Formula  Space group  System  Theory  Remark  Conduction-band effective mass [m_0]
AsBiNa6  P-6m2, no. 187  -  r²SCAN  -  0.06
BaSeAsPO8  Cm  -  SG4  -  0.87
Ga2SSeTe  Cm, no. 8  -  r2SCAN+D3(BJ)-ATM+SOC  doubtful  0.22
S8Sn3Ti  P2/m, no. 10  2D slab, 1 layer thick  DFT-LDA  -  0.41
As4BeGe2Zn  I-4, no. 82  -  DFT-LDA  -  0.20
ordered Cd0.25Zn0.75S0.25Te0.75  Cm, no. 8  -  GGA-PBEsol  -  0.09
Cs2PdH2  Pnnm  -  mTASK  -  0.86
Mg2Nb2O7  C2/m, no. 12  -  r²SCAN  -  2.01
Ba2InGaO5  Cm  -  r²SCAN  -  0.35
Ca4GeS5  I4  -  r²SCAN  doubtful  0.46
CaGa2O6Sn  R-3, no. 148  -  HISS  -  0.38
Br2I2Ra  P1, no. 1  -  r²SCAN  -  0.75
ScSe3Si  R-3, no. 148  2D slab, 1 layer thick  r2SCAN+D3(BJ)  -  0.61
CaMgP2Se6  R3, no. 146  2D slab, 3 monolayers  r2SCAN+rVV10  -  0.46
MgAsTe2Br  C2/m  -  GAM  doubtful: the gap is so narrow that the bands may be inverted  0.26
AsAu2RbS4  I222, no. 23  -  HSE  -  0.57